DFT results

r2SCAN meta-GGA run on CsTlSe2 [I4/mcm] finished: atomic volume = 35 Å³ per atom
HSE06 hybrid DFT run on Ca2Au2Zn [P4/mbm] finished: density of states within about 0.2 eV of the Fermi energy = 0.397 states/eV per atom
HISS run on Nb3Ge2 [P4/mbm] finished: density of states within about 0.4 eV of the Fermi energy = 0.404 states/eV per atom
HSE06 hybrid DFT run on Al2Pt7Ca3 [C2/m], neutral Ca vacancy (VCa) (16-fold site), 36-site supercell (remark: doubtful: a label or description may not fit the structure that was computed) finished: density of states within about 0.4 eV of the Fermi energy = 0.331 states/eV per atom
MACE-MPA-0 (machine-learned potential) run on SrGe2O5 [P-1] finished: formation energy from the elements = -2.2 eV/atom
r2SCAN meta-GGA run on RhGe4 [P3_121], In-on-Ge substitution (InGe) (site 1 of 3), 1-in-24 replacement finished: length of lattice vector a = 6.219 Å, c lattice constant = 7.880 Å, mean distance between the dopant and its 9 nearest neighbours = 2.854 Å, relative change in volume per atom = 0.934 %
HISS run on ordered Ta0.6Nb0.4N [P-6m2], neutral Nb vacancy (VNb), 40-site supercell finished: density of states within about 0.4 eV of the Fermi energy = 0.121 states/eV per atom
r2SCAN meta-GGA run on β-GaCo, As-on-Co substitution (AsCo), 1-in-16 replacement finished: density of states within about 0.4 eV of the Fermi energy = 0.411 states/eV per atom, spin polarization P close to the Fermi level = 3.07 %, net spin magnetisation per cell = 10.31 μB, max. atomic spin moment ms = 1.020 μB